Relaxed structures from a DFT study of interstitial O near the interface of Al2O3 on cation-terminated In0.5Ga0.5As(001)

They can include metastable forms and reference structures, such as a clean host or a free molecule. Learned potentials proposed many of the starting structures, and made any amorphous part.

A periodic cell (Al58As48Ga28H2In28O99, charge -2), relaxed in r2SCAN:
263
Lattice="11.849 0 0 0 11.7451 0 0.4268 0.5867 31.418" pbc="T T T"
Ga 9.184 3.1 0.047
In 0.465 0.105 0.051
O 7.966 10.628 0.095
In 11.416 6.585 0.308
In 6.212 0.076 0.423
Ga 2.671 3.441 0.357
Ga 2.938 9.166 0.871
Ga 8.968 9.259 0.91
As 7.636 1.892 1.64
As 4.242 4.987 1.577
As 10.23 4.689 1.661
As 7.412 7.561 1.73
As 1.643 1.706 1.825
As 1.502 7.524 1.855
As 10.527 10.833 1.894
As 4.465 10.675 1.962
In 5.848 3.431 2.952
Ga 8.789 6.118 3.133
Ga 8.963 0.407 3.223
In 11.859 3.238 3.163
Ga 3.06 0.418 3.325
Ga 2.944 6.093 3.283
In 6.027 9.057 3.34
In 0.065 9.184 3.307
As 10.291 7.516 4.557
As 4.477 1.887 4.686
As 7.482 4.683 4.66
As 4.292 7.66 4.729
As 1.779 10.585 4.711
As 7.625 10.625 4.724
As 10.248 1.867 4.757
As 1.587 4.651 4.75
In 0.146 0.365 6.024
Ga 8.971 8.974 5.989
In 5.947 6.206 6.138
In 6.031 0.369 6.18
Ga 3.022 3.249 6.165
Ga 8.858 3.303 6.202
In 11.867 6.176 6.158
Ga 3.042 9.142 6.234
As 10.548 10.331 7.289
As 1.637 1.803 7.648
As 4.304 4.797 7.637
As 7.563 7.692 7.613
As 7.412 1.974 7.725
As 10.247 4.765 7.665
As 1.6 7.686 7.652
As 4.394 10.655 7.66
O 9.339 11.497 7.824
Ga 2.999 0.349 9.105
In 11.865 3.282 9.088
Ga 2.966 6.236 9.093
Ga 8.89 6.232 9.101
In 5.987 9.177 9.097
In 5.853 3.416 9.176
In 11.881 9.112 9.174
Ga 8.698 0.595 9.294
As 4.336 1.827 10.609
As 1.602 4.778 10.573
As 7.556 4.805 10.632
As 4.375 7.671 10.565
As 10.254 7.664 10.627
As 1.611 10.644 10.59
As 10.301 1.862 10.662
As 7.537 10.619 10.652
Ga 2.962 3.31 12.016
Ga 2.958 9.114 11.976
In 11.874 0.332 12.107
In 5.968 0.389 12.076
Ga 8.939 3.349 12.075
In 11.881 6.218 12.1
In 5.972 6.259 12.106
Ga 8.904 9.132 12.082
As 4.33 10.573 13.392
As 1.6 1.896 13.513
As 7.587 1.889 13.524
As 4.361 4.732 13.506
As 10.27 10.563 13.546
As 10.32 4.733 13.606
As 1.627 7.711 13.566
As 7.601 7.67 13.624
Ga 3.017 0.344 14.765
Ga 8.953 0.38 14.922
Ga 3.007 6.186 14.948
In 5.942 9.227 14.923
In 5.92 3.269 15.016
In 11.902 3.293 15.139
Ga 8.972 6.147 15.1
In 11.77 9.049 15.08
As 1.574 10.752 16.228
As 4.481 1.516 16.33
As 7.445 10.825 16.337
As 4.469 7.623 16.388
As 10.353 1.651 16.527
As 7.604 4.597 16.545
As 1.757 4.766 16.52
As 10.358 7.495 16.709
Ga 2.874 9.102 17.412
Ga 8.745 9.165 17.51
Ga 3.07 2.952 17.624
In 6.383 6.504 17.799
In 0.408 0.527 18.035
Ga 8.868 2.897 18.02
O 1.524 8.028 18.164
In 6.09 0.446 18.284
In 0.458 6.222 18.327
O 7.367 8.21 18.401
O 1.634 2.15 18.584
O 7.886 1.532 18.926
O 4.357 3.346 18.939
H 9.623 3.805 19.029
O 2.814 10.052 19.102
O 8.763 10.193 19.148
O 3.417 6.038 19.515
O 4.343 0.714 19.59
Al 1.374 9.003 19.606
O 5.732 10.256 19.705
O 0.774 4.645 19.779
Al 4.621 4.848 19.785
O 6.108 5.846 19.792
Al 7.233 9.328 19.782
O 11.52 9.343 19.85
O 11.703 11.767 19.97
Al 1.187 2.975 20.074
Al 10.226 10.657 20.14
Al 4.061 10.8 20.148
O 11.829 6.972 20.489
Al 4.407 2.255 20.567
Al 8.064 1.474 20.741
O 11.498 2.511 20.798
O 6.316 2.196 20.885
Al 3.149 6.822 21.002
O 2.306 8.324 20.953
O 9.625 0.498 21.118
O 2.641 2.936 21.086
O 7.242 8.217 21.202
Al 0.512 5.525 21.265
O 4.802 4.022 21.367
Al 6.248 6.718 21.364
Al 11.046 8.354 21.352
O 9.629 9.565 21.436
O 8.611 3.097 21.496
Al 11.467 0.864 21.652
O 3.24 10.61 21.808
Al 10.341 3.292 21.936
Al 6.753 3.68 21.903
O 7.389 11.899 21.882
O 2.181 5.666 21.999
O 4.603 6.931 21.991
O 4.351 1.191 22.15
O 11.012 4.91 22.238
O 6.972 5.429 22.347
O 1.308 0.916 22.373
Al 3.12 4.077 22.436
O 9.944 7.394 22.469
Al 8.537 8.547 22.503
O 0.387 9.05 22.53
Al 2.204 9.241 22.483
Al 6.033 1.066 22.578
Al 9.027 11.457 22.791
Al 2.928 12.1 22.81
O 10.911 11.427 23.039
O 11.071 2.279 23.208
O 6.564 2.67 23.34
Al 10.33 6.036 23.502
O 1.655 3.735 23.596
O 2.93 8.085 23.638
O 4.215 4.73 23.694
O 8.586 9.946 23.682
Al 1.114 2.041 23.788
Al 3.856 6.541 23.818
O 7.658 7.658 23.824
Al 11.855 10.213 23.837
O 8.878 1.149 23.907
Al 7.318 5.963 24.039
O 1.842 10.318 24.079
O 9.001 5.137 24.191
O 2.86 1.283 24.34
O 6.216 12.163 24.33
O 11.821 6.34 24.434
Al 7.371 1.739 24.579
Al 1.244 5.086 24.737
O 5.34 6.779 24.733
Al 10.375 1.613 24.858
Al 8.218 8.896 25.104
Al 2.456 8.966 25.108
O 12.155 1.378 25.198
Al 5.1 4.615 25.242
O 6.861 4.739 25.221
O 11.069 9.511 25.238
O 2.694 5.917 25.256
O 6.395 9.496 25.369
O 9.54 7.502 25.525
Al 8.614 4.085 25.649
O 10.317 3.3 25.719
Al 11.469 7.736 25.716
Al 6.112 11.176 25.807
Al 3.753 1.43 25.873
O 4.701 2.981 25.944
Al 5.443 8.12 25.915
O 7.895 2.473 26.034
O 1.303 8.28 26.213
O 3.781 8.729 26.216
O 9.803 12.164 26.199
O 1.102 4.255 26.296
O 4.609 11.747 26.489
O 8.636 9.636 26.696
Al 10.327 10.449 26.717
Al 0.8 0.987 26.819
O 4.609 5.311 26.906
Al 2.687 5.062 27.038
Al 9.445 6.603 27.046
O 6.647 7.417 27.05
O 2.451 1.446 27.101
Al 11.474 3.614 27.067
O 11.21 6.534 27.057
O 12.146 11.117 27.055
O 6.991 11.995 27.141
O 8.834 4.973 27.178
Al 8.528 1.171 27.301
Al 2.654 8.051 27.61
Al 4.947 3.605 27.729
O 11.607 2.011 27.819
O 1.964 6.406 27.986
Al 7.659 8.766 28.046
Al 5.701 6.275 28.133
O 3.188 3.756 28.193
O 10.861 9.399 28.219
Al 5.475 12.022 28.337
O 4.976 2.021 28.437
O 8.956 2.537 28.435
O 6.4 4.525 28.412
O 8.917 7.415 28.446
O 4.221 7.509 28.383
O 6.071 9.655 28.415
Al 12.153 6.158 28.479
Al 8.166 4.104 28.625
Al 0.4 10.371 28.628
Al 3.144 1.9 28.746
O 11.809 4.435 28.661
O 2 9.478 28.687
O 9.305 11.931 28.731
O 3.771 11.836 29.11
Al 10.574 1.38 29.17
Al 5.237 8.495 29.446
Al 10.016 8.425 29.482
O 8.452 9.441 29.52
O 6.259 7.065 29.702
O 11.472 7.156 29.694
O 11.781 11.736 29.697
Al 3.066 10.429 29.764
Al 8.147 11.11 29.773
O 6.596 11.985 29.787
O 1.781 2.084 29.884
Al 0.698 3.484 30.012
O 8.692 4.643 30.197
O 10.974 2.587 30.546
O 4.204 9.325 30.587
H 4.114 3.331 30.791
O 1.483 4.653 31.041
O 10.446 8.783 31.207
O 2.175 10.78 31.233
In 7.079 5.968 31.386

A periodic cell (Al58As48Ga28H2In28O99, charge -2), relaxed in r2SCAN:
263
Lattice="11.849 0 0 0 11.7451 0 0.4268 0.5867 31.418" pbc="T T T"
In 0.482 0.108 0.046
Ga 9.191 3.12 0.053
O 7.94 10.62 0.114
Ga 2.739 3.513 0.298
In 11.388 6.597 0.318
In 6.169 0.053 0.436
Ga 2.913 9.142 0.881
Ga 8.963 9.263 0.92
As 7.59 1.906 1.612
As 4.208 5.07 1.611
As 1.805 1.684 1.722
As 10.218 4.717 1.706
As 7.435 7.549 1.756
As 1.457 7.525 1.89
As 10.523 10.851 1.888
As 4.443 10.633 1.999
In 5.82 3.469 2.925
In 0.158 3.24 2.971
Ga 8.861 0.378 3.171
Ga 8.807 6.19 3.239
Ga 2.869 6.071 3.341
In 11.881 9.2 3.335
Ga 3.041 0.388 3.369
In 6.006 9 3.35
As 10.572 1.598 4.44
As 4.438 1.927 4.678
As 7.462 4.688 4.679
As 10.236 7.665 4.712
As 7.554 10.636 4.722
As 1.494 4.64 4.785
As 4.274 7.623 4.76
As 1.778 10.515 4.777
O 10.219 2.682 5.805
In 0.129 0.213 6.135
In 5.955 0.388 6.152
Ga 2.978 3.26 6.176
In 5.927 6.189 6.165
In 11.79 6.19 6.203
Ga 8.897 9.156 6.173
Ga 3.053 9.091 6.276
Ga 8.73 3.514 6.427
As 1.59 1.807 7.644
As 10.261 10.64 7.64
As 7.479 1.829 7.737
As 4.321 4.742 7.669
As 1.585 7.663 7.678
As 7.503 7.71 7.663
As 4.36 10.67 7.677
As 10.182 4.919 7.833
Ga 2.959 0.366 9.115
Ga 8.913 0.366 9.117
In 11.814 3.295 9.072
Ga 2.963 6.207 9.111
In 5.927 9.185 9.13
In 11.84 9.164 9.112
In 5.899 3.312 9.178
Ga 8.852 6.352 9.233
As 4.318 1.817 10.625
As 10.282 1.81 10.61
As 1.585 4.756 10.575
As 7.527 4.793 10.641
As 4.351 7.654 10.59
As 1.596 10.628 10.585
As 7.564 10.621 10.601
As 10.282 7.735 10.678
In 5.994 0.384 12.04
Ga 2.95 3.31 12.023
Ga 8.929 3.316 12.038
Ga 2.945 9.112 11.983
In 11.872 0.337 12.088
In 5.958 6.245 12.124
In 11.883 6.214 12.098
Ga 8.9 9.166 12.095
As 4.348 10.572 13.372
As 1.598 1.887 13.515
As 7.584 1.883 13.519
As 4.342 4.73 13.522
As 10.313 4.714 13.58
As 1.618 7.71 13.575
As 7.603 7.669 13.618
As 10.266 10.588 13.558
Ga 3.031 0.339 14.753
Ga 8.951 0.392 14.933
In 5.939 9.219 14.916
In 5.919 3.267 15.012
Ga 3 6.192 14.96
In 11.895 3.291 15.128
Ga 8.974 6.137 15.084
In 11.764 9.057 15.079
As 1.581 10.754 16.22
As 4.484 1.513 16.328
As 7.443 10.818 16.333
As 4.471 7.623 16.393
As 10.352 1.659 16.535
As 7.606 4.596 16.539
As 1.748 4.762 16.518
As 10.36 7.487 16.701
Ga 2.878 9.108 17.409
Ga 8.749 9.16 17.507
Ga 3.071 2.952 17.623
In 6.388 6.502 17.797
In 0.412 0.528 18.031
Ga 8.863 2.9 18.023
O 1.527 8.035 18.163
In 6.094 0.441 18.278
In 0.473 6.228 18.328
O 7.373 8.206 18.399
O 1.637 2.15 18.583
O 7.883 1.528 18.923
O 4.359 3.349 18.936
H 9.603 3.81 19.042
O 2.82 10.056 19.1
O 8.769 10.192 19.142
O 3.414 6.037 19.513
O 4.352 0.716 19.585
Al 1.381 9.011 19.604
O 5.741 10.261 19.698
O 0.772 4.644 19.774
Al 4.62 4.85 19.784
O 6.107 5.848 19.789
Al 7.24 9.328 19.78
O 11.525 9.345 19.849
O 11.705 11.769 19.966
Al 1.189 2.974 20.072
Al 10.23 10.658 20.137
Al 4.068 10.803 20.147
O 11.828 6.969 20.481
Al 4.412 2.256 20.565
Al 8.065 1.473 20.74
O 11.5 2.512 20.797
O 6.319 2.199 20.883
O 2.308 8.325 20.95
Al 3.15 6.822 21.002
O 9.627 0.496 21.115
O 2.644 2.936 21.083
O 7.243 8.218 21.199
Al 0.512 5.523 21.262
Al 11.049 8.353 21.348
O 4.803 4.023 21.365
Al 6.249 6.718 21.363
O 9.63 9.561 21.429
O 8.614 3.095 21.496
Al 11.47 0.864 21.651
O 3.245 10.609 21.804
Al 10.343 3.292 21.938
Al 6.756 3.679 21.903
O 7.391 11.9 21.882
O 2.18 5.665 21.995
O 4.604 6.93 21.988
O 4.355 1.188 22.145
O 11.014 4.91 22.237
O 6.975 5.429 22.344
O 1.31 0.916 22.37
Al 3.121 4.077 22.435
O 9.949 7.393 22.465
Al 8.541 8.546 22.5
O 0.39 9.048 22.527
Al 2.207 9.241 22.481
Al 6.036 1.066 22.581
Al 9.03 11.458 22.791
Al 2.931 12.099 22.807
O 10.914 11.423 23.032
O 11.073 2.277 23.207
O 6.567 2.668 23.339
Al 10.333 6.037 23.502
O 1.657 3.734 23.594
O 2.934 8.084 23.636
O 4.218 4.73 23.693
O 8.59 9.945 23.678
Al 1.117 2.04 23.787
Al 3.86 6.541 23.82
O 7.662 7.657 23.82
Al 11.858 10.212 23.834
O 8.881 1.147 23.911
Al 7.323 5.962 24.036
O 1.846 10.318 24.074
O 9.005 5.135 24.186
O 2.864 1.284 24.336
O 6.219 12.163 24.332
O 11.824 6.34 24.432
Al 7.374 1.739 24.581
Al 1.247 5.085 24.736
O 5.344 6.78 24.732
Al 10.377 1.615 24.862
Al 8.222 8.896 25.102
Al 2.461 8.966 25.107
O 12.157 1.374 25.195
Al 5.105 4.614 25.242
O 6.865 4.737 25.216
O 11.073 9.511 25.236
O 2.697 5.917 25.254
O 6.399 9.495 25.368
O 9.545 7.502 25.519
Al 8.619 4.086 25.647
O 10.322 3.301 25.718
Al 11.474 7.737 25.714
Al 6.117 11.175 25.81
Al 3.76 1.428 25.87
O 4.711 2.978 25.94
Al 5.447 8.119 25.916
O 7.9 2.473 26.035
O 1.307 8.281 26.21
O 3.784 8.728 26.214
O 9.807 12.165 26.206
O 1.103 4.257 26.294
O 4.613 11.744 26.488
O 8.639 9.637 26.693
Al 10.332 10.448 26.716
Al 0.801 0.988 26.818
O 4.617 5.311 26.906
Al 2.69 5.064 27.036
Al 9.449 6.61 27.045
O 6.651 7.418 27.049
O 2.454 1.441 27.092
Al 11.477 3.618 27.07
O 11.213 6.542 27.06
O 12.151 11.116 27.053
O 6.995 11.994 27.146
O 8.842 4.979 27.171
Al 8.531 1.171 27.307
Al 2.658 8.052 27.61
Al 4.955 3.603 27.728
O 11.613 2.014 27.819
O 1.966 6.407 27.985
Al 7.656 8.771 28.046
Al 5.71 6.274 28.137
O 3.191 3.752 28.177
O 10.861 9.407 28.221
Al 5.473 12.014 28.339
O 4.976 2.015 28.433
O 8.971 2.543 28.428
O 6.412 4.521 28.409
O 8.918 7.423 28.442
O 4.224 7.507 28.384
O 6.062 9.654 28.417
Al 12.155 6.165 28.484
Al 8.183 4.11 28.622
Al 0.404 10.375 28.629
Al 3.145 1.898 28.733
O 11.819 4.44 28.663
O 2.002 9.476 28.685
O 9.302 11.942 28.752
O 3.768 11.83 29.112
Al 10.577 1.392 29.175
Al 10.012 8.433 29.481
Al 5.238 8.489 29.454
O 8.448 9.449 29.518
O 6.264 7.063 29.704
O 11.472 7.165 29.698
O 11.789 11.745 29.694
Al 3.069 10.42 29.769
Al 8.142 11.116 29.787
O 6.584 11.98 29.795
O 1.793 2.095 29.875
Al 0.711 3.492 30.015
O 8.748 4.657 30.173
O 10.986 2.598 30.556
O 4.201 9.314 30.598
H 4.185 3.502 30.682
O 1.497 4.658 31.048
O 10.432 8.793 31.206
O 2.164 10.758 31.232
In 7.087 5.931 31.39

A periodic cell (Al58As48Ga28H2In28O99), relaxed in HSE06:
263
Lattice="11.849 0 0 0 11.7451 0 0.4268 0.5867 31.418" pbc="T T T"
In 6.505 5.639 0.012
In 0.47 0.109 0.052
Ga 9.083 3.143 0.075
O 7.87 10.604 0.106
Ga 2.654 3.316 0.216
In 11.419 6.619 0.262
In 6.138 0.064 0.444
Ga 2.915 9.179 0.832
Ga 8.966 9.286 0.82
As 4.38 4.748 1.502
As 10.249 4.724 1.641
As 7.644 1.817 1.65
As 7.519 7.488 1.717
As 1.652 1.684 1.798
As 1.538 7.488 1.817
As 10.55 10.776 1.875
As 4.425 10.643 1.994
In 11.884 3.234 3.102
In 5.921 3.281 3.054
Ga 9.024 0.373 3.213
Ga 3.101 6.098 3.172
Ga 8.881 6.112 3.208
In 5.999 8.973 3.266
In 0.082 9.123 3.32
Ga 2.972 0.359 3.355
As 1.669 4.654 4.609
As 7.508 4.68 4.645
As 7.645 10.533 4.614
As 4.417 1.823 4.662
As 10.323 1.845 4.704
As 4.335 7.614 4.714
As 10.302 7.576 4.673
As 1.682 10.563 4.791
In 5.959 0.218 6.024
Ga 3.012 3.237 6.136
Ga 8.952 3.312 6.11
In 0.099 6.134 6.122
Ga 8.958 9.065 6.142
In 11.898 0.327 6.172
In 5.973 6.165 6.154
Ga 3.037 9.098 6.231
As 7.264 2.041 7.371
As 1.689 1.756 7.63
As 10.355 4.675 7.627
As 4.279 4.791 7.597
As 1.623 7.64 7.643
As 7.596 7.612 7.624
As 10.32 10.547 7.615
As 4.456 10.552 7.647
O 7.869 1.238 8.81
Ga 3.063 0.278 9.089
In 11.935 3.189 9.122
In 5.844 3.381 9.087
Ga 8.988 6.145 9.083
Ga 2.977 6.201 9.113
In 6.033 9.071 9.134
In 11.89 9.096 9.114
Ga 9.136 11.809 9.362
As 7.632 4.657 10.535
As 4.443 1.735 10.553
As 1.673 4.688 10.575
As 4.44 7.563 10.579
As 10.364 7.558 10.595
As 1.686 10.541 10.553
As 10.468 1.678 10.675
As 7.653 10.389 10.707
In 6.101 0.294 12.004
Ga 3.059 3.207 11.998
Ga 9.015 3.183 12.006
Ga 3.035 9.034 11.98
In 6.078 6.117 12.069
In 11.962 6.122 12.106
Ga 8.992 8.93 12.128
In 0.183 11.967 12.159
As 4.432 10.514 13.351
As 1.717 1.816 13.535
As 7.649 1.792 13.499
As 4.44 4.642 13.485
As 10.37 4.622 13.549
As 10.354 10.451 13.522
As 7.656 7.518 13.643
As 1.686 7.639 13.559
Ga 3.127 12.002 14.781
Ga 3.078 6.112 14.933
In 6.004 9.136 14.895
Ga 9.018 12.011 14.894
In 5.992 3.185 15.005
In 11.95 3.214 15.106
Ga 9.041 6.019 15.102
In 11.842 8.981 15.093
As 1.633 10.701 16.228
As 7.479 10.748 16.312
As 4.541 1.475 16.356
As 4.52 7.56 16.378
As 10.387 1.58 16.49
As 7.65 4.52 16.55
As 1.785 4.706 16.488
As 10.41 7.419 16.692
Ga 2.923 9.047 17.422
Ga 8.781 9.094 17.501
Ga 3.088 2.911 17.637
In 6.431 6.44 17.797
In 0.437 0.498 18.015
Ga 8.889 2.806 18.01
O 1.546 8.002 18.162
In 6.112 0.388 18.285
In 0.519 6.19 18.302
O 7.396 8.154 18.389
O 1.636 2.129 18.587
O 7.865 1.486 18.933
O 4.351 3.339 18.951
H 9.672 3.692 19.02
O 2.852 10.014 19.096
O 8.78 10.151 19.117
O 3.391 6.025 19.519
O 4.371 0.704 19.602
Al 1.385 8.986 19.595
O 5.763 10.26 19.668
O 0.748 4.631 19.761
Al 4.597 4.843 19.796
O 6.085 5.836 19.786
Al 7.249 9.295 19.751
O 11.542 9.349 19.846
O 11.671 11.775 19.934
Al 1.183 2.965 20.071
Al 10.221 10.642 20.125
Al 4.076 10.794 20.146
O 11.825 6.967 20.469
Al 4.41 2.253 20.576
Al 8.047 1.481 20.751
O 11.501 2.507 20.818
O 6.31 2.215 20.898
Al 3.129 6.817 21
O 2.302 8.326 20.953
O 9.607 0.492 21.112
O 2.632 2.939 21.088
Al 0.492 5.521 21.244
O 7.228 8.212 21.188
Al 11.046 8.346 21.336
O 4.787 4.028 21.378
Al 6.231 6.716 21.353
O 9.627 9.539 21.405
O 8.605 3.102 21.494
Al 11.457 0.847 21.619
O 3.229 10.63 21.797
Al 10.332 3.288 21.936
Al 6.745 3.693 21.906
O 7.382 11.94 21.921
O 2.154 5.667 21.992
O 4.586 6.933 21.981
O 4.344 1.205 22.17
O 10.993 4.913 22.227
O 6.967 5.443 22.347
O 1.282 0.93 22.378
Al 3.102 4.088 22.434
O 9.93 7.394 22.462
Al 8.53 8.555 22.485
O 0.376 9.051 22.523
Al 2.192 9.26 22.466
Al 6.024 1.1 22.607
Al 9.019 11.496 22.798
Al 2.908 12.119 22.809
O 10.903 11.441 23.012
O 11.044 2.325 23.246
O 6.564 2.701 23.353
Al 10.314 6.035 23.482
O 1.639 3.751 23.602
O 2.918 8.106 23.624
O 4.188 4.764 23.691
O 8.582 9.965 23.653
Al 1.069 2.065 23.779
Al 3.837 6.567 23.795
O 7.632 7.692 23.822
Al 11.841 10.227 23.807
O 8.88 1.164 23.946
Al 7.318 5.991 24.031
O 1.823 10.333 24.058
O 8.985 5.184 24.235
O 2.828 1.293 24.349
O 6.21 0.468 24.373
O 11.783 6.364 24.433
Al 7.376 1.777 24.588
Al 1.215 5.114 24.717
O 5.301 6.817 24.736
Al 10.342 1.691 24.899
Al 8.201 8.947 25.083
Al 2.429 8.981 25.083
O 12.119 1.466 25.226
Al 5.066 4.681 25.237
O 6.829 4.798 25.236
O 2.658 5.947 25.242
O 11.053 9.563 25.228
O 6.379 9.556 25.388
O 9.5 7.574 25.542
Al 8.563 4.151 25.707
Al 11.428 7.777 25.694
O 10.263 3.369 25.779
Al 3.72 1.484 25.874
Al 5.42 8.17 25.888
Al 6.108 11.239 25.853
O 7.864 2.527 26.048
O 4.645 3.052 25.958
O 1.272 8.319 26.199
O 3.752 8.771 26.204
O 9.777 0.511 26.274
O 1.057 4.32 26.3
O 4.608 11.834 26.534
O 8.618 9.71 26.675
Al 10.311 10.516 26.684
Al 0.764 1.063 26.832
O 4.551 5.378 26.899
Al 2.64 5.122 27.007
O 11.16 6.582 27.045
Al 9.397 6.666 27.045
O 2.418 1.503 27.111
Al 11.445 3.678 27.081
O 6.591 7.485 27.077
O 12.12 11.191 27.051
O 8.739 5.059 27.247
O 6.974 12.066 27.205
Al 8.485 1.297 27.362
Al 2.622 8.108 27.582
Al 4.87 3.684 27.723
O 11.574 2.083 27.863
O 1.94 6.467 27.972
Al 7.652 8.851 28.017
Al 5.615 6.348 28.118
O 3.12 3.828 28.195
O 10.844 9.468 28.197
Al 5.433 12.14 28.342
Al 12.131 6.218 28.438
O 4.184 7.578 28.391
O 6.086 9.716 28.436
O 4.927 2.118 28.463
O 8.793 2.687 28.521
O 6.277 4.633 28.463
O 8.882 7.48 28.454
Al 12.234 10.428 28.602
Al 3.097 1.974 28.743
Al 8.016 4.237 28.709
O 11.765 4.509 28.673
O 1.981 9.543 28.668
O 9.249 12.078 28.821
O 3.733 11.92 29.126
Al 10.59 1.411 29.218
Al 10.009 8.491 29.441
Al 5.21 8.576 29.413
O 8.462 9.524 29.493
O 6.185 7.119 29.742
O 11.459 7.201 29.669
Al 3.045 10.492 29.739
O 11.769 11.779 29.708
Al 8.075 11.176 29.763
O 6.523 12.049 29.823
O 1.731 2.142 29.9
Al 0.642 3.54 30.003
O 8.309 4.758 30.43
O 10.889 2.69 30.548
O 4.189 9.392 30.563
H 4.135 3.254 30.676
O 1.488 4.655 31.049
O 10.451 8.809 31.168
O 2.154 10.795 31.221
